DFT results

| formula | symmetry | case | method | result |
|---|---|---|---|---|
| Ta-Nb-W compound TaNbW<sub>2</sub> | P4/mmm | - | TASK | electronic density of states near the Fermi level (within about 0.4 eV) 0.707 states/eV per atom |
| magnesium zirconium nitride (MgZr<sub>3</sub>N) | Pmmm | neutral interstitial boron (B<sub>i</sub>), 30-atom host supercell | r2SCAN+SOC | electronic density of states near the Fermi level (within about 0.4 eV) 0.510 states/eV per atom |
| La-Pt-Al compound La<sub>2</sub>PtAl<sub>3</sub> | R-3m | - | DFT (r2SCAN) | electronic density of states near the Fermi level (within about 0.4 eV) 0.536 states/eV per atom |
| scandium manganese iron boride (ScMnFeB<sub>2</sub>) | I-4m2 | - | hybrid DFT (HSE06) | electronic density of states near the Fermi level (within about 0.4 eV) 0.359 states/eV per atom; spin polarisation of the electronic states near the Fermi level -13.41 %; largest on-site spin moment 2.667 Bohr magnetons |
| Ta-W-Mo compound TaW<sub>4</sub>Mo<sub>3</sub> | Pmmm | neutral tungsten vacancy (V<sub>W</sub>) (next to 4 Mo and 4 Ta), 32-atom host supercell | DFT (r2SCAN) | electronic density of states near the Fermi level (within about 0.4 eV) 0.484 states/eV per atom |
| cobalt palladium phosphide (CoPdP) | P4/nmm | - | DFT-PBEsol | electronic density of states near the Fermi level (within about 0.4 eV) 0.289 states/eV per atom |
| Ti-Mo-Al compound TiMo<sub>6</sub>Al | C2/m | neutral interstitial carbon (C<sub>i</sub>), 24-atom host supercell | r2SCAN+D3(BJ)-ATM | electronic density of states near the Fermi level (within about 0.4 eV) 0.614 states/eV per atom |
| Nb-Mo-Pt compound NbMo<sub>5</sub>Pt<sub>2</sub> | P-4m2 | zinc substituting for platinum (Zn<sub>Pt</sub>), sublattice concentration 1/8 | HSEsol | electronic density of states near the Fermi level (within about 0.4 eV) 0.696 states/eV per atom |